Calculated properties

compound, functional, remark, work of separation [J/m²]
"monoclinic MoO2(10-1) grown on SnSe(100) [Pnma], coincidence cell 2", r2SCAN+rVV10, this method failed a lab check: work of separation, 0.322
orthorhombic YGe3(010) grown on zinc-blende AlSb(100), r2SCAN+rVV10, this method failed a lab check: work of separation, 1.68